DFT results

r²SCAN predicts that Sn3BaO4 [P-62c] has an electron DOS mass mde of 0.63 m_0, a NC (300 K) of 1.3e+19 per cm³, an energy distance from the lowest conduction band to the next of 0.09 eV, a hole effective mass mh* of 1.1 m_0, a hole DOS effective mass of 1.8 m_0 and a Nv at 300 K of 6.1e+19 per cm³. r²SCAN gives Cs2CdCr4O14·2H2O [P-1] an electron DOS mass mde of 19 m_0, a NC (300 K) of 2.1e+21 per cm³, an energy distance from the lowest conduction band to the next of 0.00 eV, a hole effective mass mh* of 9.3 m_0, a hole DOS effective mass of 7.5 m_0 and a Nv at 300 K of 5.2e+20 per cm³.